When TcPdO4 in P21/c, No. 14 (+3% (001) biaxial strain, out-of-plane dimension fixed) is calculated with DFT-r2SCAN, the calculated band gap Eg is 0.0 eV.